Computed values

SevenNet-0 (machine-learned potential) gives Ge2BiSbTeSe4 (Cm) an energy of formation of -0.25 eV per atom.
DFT-PBEsol gives Ge2HfO8Zr (#119) (remark: doubtful: it includes the strain energy of another functional's geometry) an energy of formation of -2.66 eV per atom.